{"compound": "LiCl2 (lithium chloride)", "space_group": "No. 2", "system": "(100) slab, t_film = 14.0 Å", "method": "r2SCAN meta-GGA", "ionization potential [eV]": 7.26}